The (1 0 0) facet of RbMgBi (P4/nmm) (7.4 Å thin film) was studied in PBEsol, where its surface energy equals 0.41 J/m².
The (1 0 0) facet of GeS₂ (germanium disulfide) (Fdd2) (6.4 Å thin film) was studied in BEEF-vdW (remark: doubtful: it includes the strain energy of another functional's geometry), where its surface energy equals 0.40 J/m².
Within HSE06, the (1 1 0) facet of Fr₃IrF₆ (Fm-3m) (10.2 Å thin film) is found to have a surface energy of 0.23 J/m².
The (10-10) facet of Au₅Cu (P-62m) (4.2 Å thin film) was studied in WC (remark: doubtful: it includes the strain energy of another functional's geometry), where its surface energy equals 1.27 J/m².
The (11-20) facet of FeIr₂Pd (R3m) (4.0 Å thin film) was studied in MACE-MPA-0 (machine-learned potential), where its surface energy equals 2.38 J/m².
The (1 0 0) facet of CsCl₂ (I4/mmm) (9.4 Å thin film) was studied in r2SCAN+SOC, where its surface energy equals 0.24 J/m².
The (0 1 0) facet of Ta₂W₂C₃Si (C2/m) (7.7 Å thin film) was studied in HSE06 (remark: doubtful: it includes the strain energy of another functional's geometry), where its surface energy equals 2.47 J/m².
The (1 1 0) facet of Mg₃ScNi₄ (P4/mmm) (10.9 Å thin film) was studied in HSE06 (remark: doubtful: it includes the strain energy of another functional's geometry), where its surface energy equals 1.29 J/m².
The (0 0 1) facet of ZnAs₂ (zinc diarsenide) (P4₃2₁2) (9.7 Å thin film) was studied in HISS (remark: doubtful: it includes the strain energy of another functional's geometry), where its surface energy equals 0.43 J/m².
The (11-20) facet of Co₄NiCu₂ (R3m) (3.7 Å thin film) was studied in MACE-MPA-0 (machine-learned potential), where its surface energy equals 2.21 J/m².
Within PET-OMAD-S (machine-learned potential), the (11-20) facet of Sn₂GeSe₃ (P3m1) (8.2 Å thin film) is found to have a surface energy of 0.28 J/m².
The (1 1 0) facet of V₅Se₄ (I4/m) (13.0 Å thin film) was studied in PBEsol, where its surface energy equals 0.73 J/m².